Computed values

Task: estimate the RPBE//rev-vdW-DF2 result for Al(Me-amd)(CH3) on the Al/Rh-terminated RhAl(110) surface (Me-amd: N,N'-dimethylacetamidinate) (remark: the same calculation in rev-vdW-DF2 missed its lab check).
Answer: formation energy ΔEf with respect to solid aluminum and gaseous CH4, NH3 and H2 4.34 eV

Q: What does hybrid DFT (HSE06) give for interstitial H near the interface of amorphous SiO2 on amorphous InGaZnO4 (1.0 Å into the amorphous InGaZnO4 from interface 1, bonded to 1 O at charge +1, bonded to 2 Ga at charge -1, Fermi level at the VBM of amorphous InGaZnO4, against H2 molecules) (remark: one site in one model; not checked against measurements)?
A: The formation energy of the +1 charge state is -3.37 eV, the formation energy of the 0 charge state is 2.50 eV and the formation energy of the -1 charge state is 4.18 eV.

Q: What does optB88-vdW//rev-vdW-DF2 give for CH2CNC adsorbed on Ir(111) (remark: the same calculation in rev-vdW-DF2 missed its lab check)?
A: The ΔEf (vs. CH4(g), NH3(g), H2(g)) is 4.27 eV.

Q: What does DFT (r2SCAN) give for interstitial O in amorphous InGaZnO4 of low density (4.75 g/cm³) (at a site where it rests at charge 0 as a peroxide ion, with O bonded to Ga at 1.89 Å, In at 2.15 Å, and O bonded to Zn at 2.05 Å, In at 2.22 Å, Fermi level at the conduction band minimum, against ½O2) (remark: a learned potential made the glass; not checked against measurements, and a related check on crystals missed; a single hole may be bound too weakly; one site in one model; includes a lasting rearrangement of the glass; a lower form of another sort isn't counted)?
A: The energy required to form the defect in charge state -1 is 0.01 eV.